zinc telluride, substitutional B on the Te site (B_Te) by DD-RSH-CAM → distance from the B atom to its nearest neighbour, Zn (charge +1) 2.24 Å, displacement of the B atom from the lattice site (charge +1) 0.77 Å, distance from the B atom to its nearest neighbour, Zn (charge 0) 2.10 Å, displacement of the B atom from the lattice site (charge 0) 0.55 Å